First-principles data

Formula	Case	Functional	Remark	Result
SiON wet-etch step in which H₂F₃⁻ cleaves the Si-N bond of the model cluster Si(OSiH₃)(NH₂)₂-NHSiH₃ in water	plus 3 explicit H2O, etchant conc. 1 M, proceeding associatively	ωB97M-V/C-PCM//B3LYP-D4	this method missed its lab check; the change with temperature is unreliable; probably overstates the barrier, as another protonated group would leave first; ωB97M-V's Si-N barriers are far below those from measured etch rates	log10 of the per-bond transition state theory rate in s⁻¹ at 80 °C in 1 M etchant 4.4
splitting in aqueous solution, by the F⁻ anion with the NH₄⁺ cation, of the Si–N bond in the Si(OH)₂F-NHSiH₃ cluster used to model silicon nitride	3 additional explicit water molecules, 1 M preassociated etchant, associative pathway	PBE0-D3(BJ)/SMD//B3LYP-D4	this method missed its lab check; the change with temperature is unreliable; ωB97M-V's Si-N barriers are far below those from measured etch rates	log10 k (Eyring, per bond, k in s⁻¹, 80 °C, 1 M preassociated etchant) 7.1
OH⁻-mediated Si–Ge bond scission in the SiGe model cluster SiH₂(GeH₃)-GeH₃ in water	plus 2 explicit H2O, etchant conc. 1 M, proceeding associatively	PBE0-D3(BJ)/SMD//B3LYP-D4	this method missed its lab check; the change with temperature is unreliable; ωB97M-V's barriers for Ge and SiGe are far above those from measured etch rates	log10 of the per-bond transition state theory rate in s⁻¹ at 80 °C in 1 M etchant 4.8
OH⁻-mediated Si–O bond scission in the SiO₂ model cluster Si(OSiH₃)F₂-OSiH₃ in water	plus 6 explicit H2O, etchant conc. 1 M, proceeding associatively	LC-ωPBE-D3(BJ)/SMD//B3LYP-D4	this method missed its lab check; the change with temperature is unreliable	log10 of the per-bond transition state theory rate in s⁻¹ at 80 °C in 1 M etchant 3.0
aqueous cleavage of the Si-O bond of Si(OH)3-OB(OH)2 (a cluster model of borosilicate glass) by HO2⁻ (keeping its O-O bond)	plus 3 explicit H2O, etchant conc. 1 M, proceeding associatively	r2SCAN-D4/SMD//B3LYP-D4	this method missed its lab check; the change with temperature is unreliable	log10 of the per-bond transition state theory rate in s⁻¹ at 80 °C in 1 M etchant 4.4
Si-Ge bond breaking by F⁻(aq) in SiGe modeled as a Si(SiH₃)₂(OH)-GeH₃ cluster	plus 3 explicit H2O, etchant conc. 1 M, proceeding associatively	PBE0-D3(BJ)/SMD//B3LYP-D4	this method missed its lab check; the change with temperature is unreliable; a lower path may exist; ωB97M-V's barriers for Ge and SiGe are far above those from measured etch rates	log10 of the per-bond transition state theory rate in s⁻¹ at 80 °C in 1 M etchant 3.3
aqueous cleavage of the Si-O bond of Si(OH)3-OPO(OH)2 (a cluster model of phosphosilicate glass) by HF with H3PO4	3 additional explicit water molecules, 1 M preassociated etchant, associative pathway	LC-ωPBE-D3(BJ)/SMD//B3LYP-D4	this method missed its lab check; the change with temperature is unreliable	log10 k (Eyring, per bond, k in s⁻¹, 80 °C, 1 M preassociated etchant) 5.9; log10 k (Eyring, per bond, k in s⁻¹, 160 °C, 1 M preassociated etchant) 4.8
cleavage of the Ge–Se bond by H₃PO₄ in water for the GeH₂(OH)-SeGeH₃ cluster model of GeSe	3 additional explicit water molecules, 1 M etchant, direct pathway without adduct formation	LC-ωPBE-D3(BJ)/SMD//B3LYP-D4	this method missed its lab check; the change with temperature is unreliable; rough, as its top isn't a saddle	log10 of the per-bond transition state theory rate in s⁻¹ at 80 °C in 1 M etchant -0.8; log10 of the per-bond transition state theory rate in s⁻¹ at 160 °C in 1 M etchant -0.3